Calculated properties

Within MS-PBEl, Na substituting for Mg in K2MgC2O6 in R-3m (1 in 4) (remark: doubtful: the moment doesn't fit the electron count, so bands are partly filled on this k-mesh) is found to have a total magnetization of the cell of 0.777 μB and a largest single-site spin moment (m_max) of 0.035 μB.
A sheet of At₂Br in C2, monoclinic (3 layers) was studied in HSE06+D3(BJ), where its theoretical band-gap energy equals 1.60 eV.
A neutral native indium interstitial in As₅Ga₃In₅Sb₃ in Cm, monoclinic (48-atom cell) was studied in r2SCAN, where its maximum host-atom displacement Δr_max equals 0.244 Å.
A sheet of S₄Se₆Sn₃Ti₂ in Cm, monoclinic (2 layers) was studied in r2SCAN-L (remark: doubtful), where its E_vac − E_CBM equals 5.47 eV.